First-principles data

| Formula | Symmetry | Case | Theory | DMFT magnetic-ion character of the band-edge states (lesser of the two edge values, 0 if there is no gap or a broad band defines it) [%] | Mean persistent Co moment (DMFT) [μB] |
|---|---|---|---|---|---|
| cobaltic fluoride | C2/c, #15 | double counting: following, kelvin: 600 | PBEsol+DMFT at 600 K | 82 | 3.8 |